First-principles data

Crystal & Case & Method & Remark & Result \\
\hline
m-HfO2 & H–Ta complex (H(i)–Ta(Hf)), charge +1, spin 1/2, about C1 symmetry, nucleus: Ta with 7 O at 2.06 to 2.19 Å and 1 H at 2.35 Å, part of the defect and with the most spin & PBEsol on HSE06 geometries & transition-metal guests' couplings missed their lab check; this charge is never the stable one; much of the isotropic part may be the PAW potential's error; the PAW potential made test molecules' isotropic parts too large; the orbital term is left out, and may be large; the isotropic part lacks core polarization & Fermi contact term of the ¹⁸¹Ta hyperfine coupling -274 MHz \\
OH⁻-induced splitting of the Si–N bond of the water-solvated silicon nitride cluster Si(OH)3-NHSiH3 & 6 further explicit waters, etchant at 1 mol/L, associative path & ωB97M-V/C-PCM//B3LYP-D4 & this method missed its lab check; in ωB97M-V/SMD it lies below a neighboring minimum, so is no barrier from that side & ΔG(TS3, Si–N cleavage) vs. separated reactants at 25 °C 19.5 kJ mol⁻¹ \\